Calculated properties

crystal & system & theory & remark & result \\
\hline
O vacancy with added N near the amorphous SiO$_2$/amorphous InGaZnO$_4$ interface & 0.8 angstroms inside the InGaZnO$_4$ (amorphous) from interface 1 & TASK & one site in one model; a metastable level in HSE06; the glass itself may hold the carrier; includes a wider rearrangement of the stack; an unsure charge correction; the same calculation in HSE06 missed its lab check & thermodynamic charge-state transition energy (+5/+4) measured from the valence band top of amorphous InGaZnO$_4$ 2.36 eV; thermodynamic charge-state transition energy (+4/+3) measured from the valence band top of amorphous InGaZnO$_4$ 0.75 eV \\
Cu_Ga near the a-HfO$_2$/a-InGaZnO$_4$ interface & 3.1 angstroms inside the InGaZnO$_4$ (amorphous) from interface 1 & HISS & one site in one model & thermodynamic charge-state transition energy (0/-1) measured from the valence band top of amorphous InGaZnO$_4$ 1.41 eV \\
C_O + H near the interface of amorphous Al$_2$O$_3$ on amorphous InGaZnO$_4$ & 6.9 angstroms inside the InGaZnO$_4$ (amorphous) from interface 1 & HSE06 & one site in one model; one charge is only metastable; includes a wider rearrangement of the stack; an unsure charge correction; its depth differs with its charge; this method missed its lab check & thermodynamic charge-state transition energy (+5/+4) measured from the valence band top of amorphous InGaZnO$_4$ 4.78 eV \\